Computed values

germanium(IV) selenide (GeSe2) (Fdd2, No. 43) | DD-r2SCANH with spin-orbit coupling | excess of the least direct gap over the band gap by DD-r2SCANH 0.03 eV
Mg2GeSiN4 (Pmn21, No. 31) | DD-r2SCANH with spin-orbit coupling | excess of the least direct gap over the band gap by DD-r2SCANH 0.00 eV
Al2Te2Se (Imm2, No. 44) | DD-r2SCANH with spin-orbit coupling | excess of the least direct gap over the band gap by DD-r2SCANH 0.11 eV
wurtzite-derived Mg2SbN3 | DD-r2SCANH with spin-orbit coupling | excess of the least direct gap over the band gap by DD-r2SCANH 0.00 eV